Calculated properties

Calculations on monoclinic Al2Cu2S2TeSe [Pm] with HSE06 hybrid DFT yield an average distance between Te and its 4 nearest neighbours of 2.582 Å and an average distance between Se and its 4 nearest neighbours of 2.446 Å.

With HSE06 hybrid DFT, we obtain for monoclinic Mn2Cu2Rb2Te3S [C2] (remark: not the ground state) an average distance between Te and its 4 nearest neighbours of 2.740 Å and an average distance between S and its 4 nearest neighbours of 2.452 Å.

With DFT (PBEsol), we obtain for Cd2Zn2TeS3 [Cm] an average distance between Te and its 4 nearest neighbours of 2.662 Å and an average distance between S and its 4 nearest neighbours of 2.455 Å.

Calculations on monoclinic Ti4Sb4TeSe3 [C2] with r2SCAN meta-GGA yield an average distance between Te and its 4 nearest neighbours of 2.868 Å and an average distance between Se and its 4 nearest neighbours of 2.795 Å.

Calculations on Cd4ZnSTeSe3 [C2] with r2SCAN meta-GGA yield an average distance between Te and its 4 nearest neighbours of 2.756 Å and an average distance between Se and its 4 nearest neighbours of 2.616 Å.

Calculations on monoclinic La8Te11S [C2] with HSE06 hybrid DFT yield an average distance between Te and its 4 nearest neighbours of 3.226 Å and an average distance between S and its 4 nearest neighbours of 2.946 Å.

With DFT (PBEsol), we obtain for Bi4P4TeS3 [Pm] an average distance between Te and its 4 nearest neighbours of 3.071 Å and an average distance between S and its 4 nearest neighbours of 2.840 Å.

With HSE06 hybrid DFT, we obtain for triclinic Cu4Si2Te5Se [P1] an average distance between Te and its 4 nearest neighbours of 2.561 Å.

With DFT (PBEsol), we obtain for monoclinic ZnCu2SiS3Te [Cc] an average distance between Te and its 4 nearest neighbours of 2.508 Å.

Calculations on monoclinic Hg3BeTe3S [Pm] with r2SCAN meta-GGA yield an average distance between Te and its 4 nearest neighbours of 2.751 Å and an average distance between S and its 4 nearest neighbours of 2.541 Å.